Within PBE-1/2 on F 2p, rubidium tetrafluoroborate (I4_1/amd) (shells: F 2p) is found to have an excess of the least direct gap over the band gap in PBE-1/2 on F 2p of 0.02 eV.